First-principles data

LiGdHg14Be4Se20(210) (P1, No. 1) | r2SCAN+rVV10 | γ_surf: 0.38 J/m^2
AlTi2TaN4 (P63/mmc), (20-21) surface | GGA-PBEsol | γ_surf: 2.17 J/m^2
half-Heusler HfRhAs(331) | r²SCAN (remark: may be polar) | γ_surf: 1.99 J/m^2
CsCl-type MgRh(310) (Pm-3m, No. 221) | r²SCAN | γ_surf: 1.84 J/m^2
BaZrO2Te(110) (P4mm, No. 99) | r²SCAN | γ_surf: 0.29 J/m^2
Ta3C2Sb2(0001) (R-3m, No. 166) | r²SCAN | γ_surf: 0.04 J/m^2
NbW2B(210) (P4_2/n, No. 86) | r²SCAN | γ_surf: 3.26 J/m^2
CuCrO4 (P21/m), (12-1) surface | r2SCAN+U+rVV10 | γ_surf: 0.56 J/m^2
K3Zn3As2P(111) (Cmcm, No. 63) | r²SCAN | γ_surf: 0.50 J/m^2
La3SnSb4S12(10-1) (P1, No. 1) | r2SCAN+rVV10 | γ_surf: 0.31 J/m^2
ZrNbNi6(201) (Cmmm, No. 65), no spin | GGA-PBEsol | γ_surf: 2.57 J/m^2
NaLiO (P63/mmc), (11-22) surface | r²SCAN | γ_surf: 0.74 J/m^2
YZrCu2 (Amm2), (111) surface | GGA-PBEsol | γ_surf: 1.33 J/m^2
ZnVO3(011) (P-1, No. 2) | r²SCAN (remark: perhaps lowered by a distortion) | γ_surf: 0.80 J/m^2
Ca7Mn16BeAs16(110) (Cm, No. 8) | r²SCAN | γ_surf: 0.99 J/m^2
YScS3(001) (Fddd, No. 70) | r²SCAN | γ_surf: 0.63 J/m^2
ScNb3Mo2N6(21-30) (P-6, No. 174) | r²SCAN | γ_surf: 2.82 J/m^2
YScRu2 (Fm-3m), (311) surface | r²SCAN | γ_surf: 1.69 J/m^2
ScTiRh2SbTe(100) (P-4m2, No. 115) | r²SCAN (remark: may be polar) | γ_surf: 1.42 J/m^2
Pb16PtZr16O47 (P1), (011) surface | r²SCAN (remark: perhaps lowered by a distortion) | γ_surf: 0.83 J/m^2
LiRhAl2(110) (Cmme, No. 67) | r²SCAN | γ_surf: 1.20 J/m^2
Sr5CuO3(O2)3(11-2) (P2/c, No. 13) | r2SCAN+U+rVV10 | γ_surf: 0.90 J/m^2
MgVP4O12(100) (C2/c, No. 15) | r2SCAN+U | γ_surf: 0.93 J/m^2
Sr6Cd2As2Te5 (R-3m), (0001) surface | r2SCAN+rVV10 | γ_surf: 0.66 J/m^2